According to r2SCAN, Sc5Ru4Al (P4/mmm) (remark: metallic, and in good metals electrons carry most of the heat) has a bulk over shear modulus of 2.26, a longitudinal sound speed of 5.66 km/s, a transverse sound speed of 2.98 km/s, a mean sound speed of 3.33 km/s, a Debye temperature of 386 K and a minimum lattice thermal conductivity of 0.98 W/(m K).